First-principles data

r2SCAN ΔSCF on r2SCAN+rVV10 geometries predicts that a Ti atom (in Cl3Ti; bonded to 3 Cl, and to 3 N of the surface) of the adsorbed product of the step N-H* + TiCl4 → N-TiCl3* + HCl on TiN(111), with a full layer of NH in the places of the next N (coverage 1.08 per nm²) (remark: not checked against measurements; an idealized termination; the product may have lower forms; less sure for a transition metal in a compound) has a XPS chemical shift of Ti 2p3/2 vs. Ti bonded to 4 Cl in TiCl4(g) (adsorbate-free surface work function added) of -6.64 eV, an initial-state contribution to ΔCEBE(Ti 2p3/2) w.r.t. Ti bonded to 4 Cl in an isolated TiCl4 molecule, with the work function φ of the adsorbate-free slab added of -3.11 eV and a Ti 2p3/2 binding-energy shift due to final-state effects, relative to titanium bonded to 4 chlorine atoms in gaseous TiCl4, after adding the work function of the surface without adsorbates of -3.53 eV.
RPBE ΔSCF on r2SCAN+rVV10 geometries predicts that a surface Ti atom (bonded to 7 Si, and to F and N of the adsorbate; 0.1 Å above the adsorbate-free surface's top heavy atom) beside reacted NF3 (split into N (on Si and Ti), F (on Si) and 2 × F (on Ti)) on bare C54-TiSi2(001) (coverage 0.64 per nm²) (remark: its lab check passed, but had no case like this; the thin slab distorts; the surface is metastable, as it has a lower form; other products may be lower) has a Ti 2p3/2 core-level shift with respect to the substrate line of 1.15 eV.